DFT results

Compound  Space group  System  Method  Remark  Result
ordered In0.5Ga0.5S  P6_3mc, hexagonal  -  r²SCAN+rVV10  without LO-TO splitting  top optical phonon 330 cm-1
Hf8C5  R-3m, rhombohedral  -  GGA-PBE  -  volume 15 Å³/atom
ZrNbO4  P4/mmm, tetragonal  +3.6% uniaxial strain along [110]  MACE-MPA-0 (machine-learned potential)  -  energy relative to the unstrained cell 19.30 meV/atom; uniaxial stress, positive in tension 15.37 GPa
ordered W0.5Mo0.5O3  -  2D form, +0.75% biaxial strain in its plane  HSE03  doubtful  ionization energy 9.2 eV